DFT results

When AsInNa [P-1] is calculated with SevenNet-l3i5 (machine-learned potential), the cell volume per atom is 28.3 A^3/atom.
We ran r2SCAN on W2Mo4NbCrC8 [Cm] and found that its cell volume per atom is 10.3 A^3/atom.